cubic spinel Fe2CoO4 by r2SCAN+U → cell volume per atom 10.8 Å^3/atom